Formula	Space group	System	Method	Remark	Result
AgSbTe2	I41/amd	Pb substituting for Sb, 1 in 8	r²SCAN	-	theoretical gap between filled and empty levels 0.000 eV
ordered Hf0.2Ti0.8S2	P-3m1	-	rev-vdW-DF2	-	theoretical gap between filled and empty levels 0.067 eV
Ta2Co	I4/mcm	Bi_Ta center, 1 in 16	r2SCAN+SOC	-	density of states within about 0.4 eV of the Fermi level 0.879 states/eV per atom
Ba2NiCu	R3m	(11-20) facet, 6.4 Å film	LDA	doubtful	work function 1.55 eV